compound	symmetry	theory	remark	energy of formation [eV/atom]
AlB2N3	P-6m2	r2SCAN+rVV10	-	-0.64
Lu2MgSe6Si	#148	r2SCAN+D3(BJ)	doubtful: it includes the strain energy of another functional's geometry	-1.32
ZrPt2Se3Te3	P3m1	HSE06+D3(BJ)	-	-0.66
Ca3Ga2O6	#139	LAK	-	-2.74
Ga7Y3	#65	BEEF-vdW	doubtful: it includes the strain energy of another functional's geometry	-0.53
C2CrV2	#36	GGA-PBEsol	-	-0.45
TiVSi	P4/nmm	r²SCAN	-	-0.72
YNiPb2	Cmcm	r²SCAN	-	-0.25
MoCo7	P-6m2	LDA	-	-0.01
Fe2NiSn3	#65	r²SCAN	-	0.04
PtNi2In	I-4m2	AM05	doubtful: it includes the strain energy of another functional's geometry	-0.15
CdHgSi2Te8Tl4	#111	SCAN	-	-0.25
AgIn5Ni3	#119	WC	doubtful: it includes the strain energy of another functional's geometry	-0.08
Ba3CaHf2S8	P-3m1	SevenNet-l3i5 (machine-learned potential)	-	-1.81
Cu2MgGeTe4	I-4	GGA-PBEsol	-	-0.22
In2Ru	#70	r²SCAN	doubtful: it includes the strain energy of another functional's geometry	-0.02